Calculated properties

WReB4 (tungsten rhenium boride) (#187) by r²SCAN → shear modulus of elasticity 271 GPa, elastic modulus 642 GPa
Nb8V3N12 (niobium vanadium nitride) (#162) by r²SCAN → shear modulus of elasticity 184 GPa, elastic modulus 457 GPa
Ti4NbAl intermetallic (#11) by r²SCAN → shear modulus of elasticity 49.3 GPa
Cu3Co4O7 (copper cobalt oxide) (#156) by r2SCAN+U → shear modulus of elasticity 67 GPa, elastic modulus 178 GPa
LiSi2B (#137) by GGA-PBEsol → shear modulus of elasticity 86.2 GPa, elastic modulus 204 GPa
FeNi3 intermetallic (#194) by r²SCAN → shear modulus of elasticity 99 GPa, elastic modulus 256 GPa
YTiGe (yttrium titanium germanide) (#62) by GGA-PBEsol → shear modulus of elasticity 53 GPa, elastic modulus 135 GPa
V3Ni2Si (Fd-3m), no spin by r²SCAN → shear modulus of elasticity 49.9 GPa, elastic modulus 138 GPa